Simulation summary

| compound | case | theory | remark | activation barrier from the adsorbed state [eV] | ETS − E(separated reactants) [eV] | activation energy of the reverse reaction starting from the adsorbed products [eV] | max(Ej − Ei) over all states i and later states j of the reaction path, including the desorbed state [eV] |
|---|---|---|---|---|---|---|---|
| hydroxylated α-cristobalite SiO2(101) with 4.9 single silanols per nm² | reaction O-H* + Ru(EtCp)(dmpd) → O-Ru(dmpd)* + EtCpH (first ligand exchange; dmpd = 2,4-dimethylpentadienyl), surface supercell of 1.63 nm² | RPBE//r2SCAN+rVV10 | r2SCAN+rVV10 missed its lab check on barriers | 1.68 | 1.85 | 0.40 | 1.85 |